First-principles data

the ionizing collision of an electron with a free TaFCl$_{2}$ molecule producing TaFCl + Cl⁺ + 2e was studied in ωB97M-V//ωB97X-D3(BJ) (remark: not checked against measurements; a ground state's spin is unsure; spin-contaminated), where its thermochemical reaction threshold ΔE(0 K) equals 18.02 eV. A P$_\text{Si}$ center in beta-trisilicon tetranitride [#176] (charge 0, spin 1/2, about C1 symmetry, nucleus: Si with 4 N at 1.72 to 1.74 Å, 3.15 Å from the atom with the most spin) was studied in hybrid DFT (HSE06) (remark: this charge is never the stable one), where its Voronoi atomic spin population ρ equals 0.039 electrons, its net s-electron spin within the atom's projector augmented-wave sphere equals 0.014 electrons, its local p-channel spin population (PAW-sphere projection) equals 0.022 electrons and its N$_{d}$↑ − N$_{d}$↓ in the atom's PAW sphere equals 0.003 electrons. The impurity-diffusion jump of one indium atom into a neighboring rhodium vacancy in cubic metallic rhodium [#225] (2.69 Å hop along (0, 0.5, 0.5) in fractional coordinates) was studied in RPBE (remark: not checked against measurements), where its migration energy E$_{m}$ equals 0.65 eV. Within ωB97M-V/SMD//B3LYP-D4, the aqueous cleavage of the Ge-Ge bond of Ge(GeH3)(OH)2-GeH3 (a cluster model of germanium) by two HF (associative reaction path, 1 M etchant as a preformed complex, 3 added explicit waters) (remark: this method missed its lab check; a lower path may exist; ωB97M-V's barriers for Ge and SiGe are far above those from measured etch rates) is found to have a ΔG‡ at 25 °C (maximum rise in G from the reactants or any prior minimum) of 144.6 kJ mol⁻¹ and a decadic logarithm of the Eyring–Polanyi rate per bond in s⁻¹ at 25 °C with the pre-formed etchant complex at 1 mol dm⁻³ of -12.5. Within DFT (r2SCAN), the Si$_\text{C}$-V$_\text{C}$ complex in 4H-carborundum [#186] (4H polytype, charge 0, on the C site with 4 Si at 1.89 Å and the C site with 4 Si at 1.88 to 1.90 Å, atom: Si with 4 Si at 2.16 to 2.23 Å, part of the defect) (remark: leaves out electrons in basins with no nucleus) is found to have a QTAIM atomic charge of Si in the ground state of 1.28 e. Si-terminated C49 TiSi2(110) with a flat, clean surface (cut with its top layer 0.40 Å above the next (Si) layer, primitive surface cell) was studied in LAK + Boltzmann transport (remark: the same calculation in r2SCAN missed its lab check on pure metals), where its surface diffuseness 1 − p (0 = fully specular) equals 0.892, its excess resistivity × film thickness per surface, thick-film limit, mean over current directions equals 51.51 μΩ cm nm, its excess resistivity × film thickness per surface, thick-film limit, for current flow along [001] equals 24.82 μΩ cm nm, its excess resistivity × film thickness per surface, thick-film limit, for current flow along [1$\bar{1}$0] equals 78.20 μΩ cm nm, its fraction of drift momentum lost in electron scattering, 1 - p, before relaxation (0 if specular) equals 0.868 and its (ρ$_{film}$ − ρ$_{0}$)·t/2 for a thick film with two identical, totally diffuse surfaces equals 57.72 μΩ cm nm. Within r²SCAN+rVV10, bis(ethylbenzene)molybdenum adsorbed on a full inhibitor layer of ethanol (bound by EtOH + OH* → C2H5O* + H2O; 5.4 per nm²), less one molecule per cell, on amorphous Al$_{2}$O$_{3}$ surface with an OH density of 7.2 nm⁻² (slab cell with a surface area of 1.11 nm²) (remark: crowded by its periodic images; one patch of a glass that a learned potential made; the slab has a lower form) is found to have a closest approach of the molecule's H to any surface Al atom of 2.84 angstrom, a Δz of the precursor's Mo from the undisturbed layer's top heavy atom, positive above it of 1.3 angstrom and a net Bader charge of the adsorbed molecule of 0.02 e. self-trapped holes (a peroxide at charge +2) in amorphous In-Zn oxide (In:Zn = 1:5) (on atoms within a few Å of an O site at the top of the valence band, originally bonded to Zn at 1.94 Å, Zn at 1.99 Å, Zn at 2.03 Å, Zn at 2.06 Å, Fermi level at the conduction band minimum, against the perfect film) was studied in HISS (remark: a learned potential made the glass; not checked against measurements, and a related check on crystals missed; one site in one model; includes a lasting rearrangement of the glass), where its E$_{form}$, charge state +2 equals 4.06 eV.